DFT results

Ag2BiTaO6 (R-3) by DFT-r2SCAN => formation energy -1.41 eV per atom
KOH·4H2O (Amm2) by r2SCAN+rVV10 => density 1.83 g/cm³, energy above competing phases 28 meV/atom, cohesive energy 3.57 eV/atom